DFT results

| compound | method | theoretical first layer's gap [eV] | theoretical second layer's gap [eV] |
|---|---|---|---|
| interface of SrZr$_{x}$Sn$_{1-x}$O$_{3}$ (x = 0.75) with LaLuO$_{3}$ (substrate: LaLuO$_{3}$(001)) | a dielectric-dependent hybrid with spin–orbit coupling | 6.01 | 6.56 |